Hf3Nb2 [P3m1, no. 156] was studied in LDA (remark: doubtful: it includes the strain energy of another functional's geometry), where its enthalpy of formation equals 0.21 eV per atom.

Ca3VO4 [Pm-3m] was studied in r2SCAN, where its enthalpy of formation equals -2.90 eV per atom.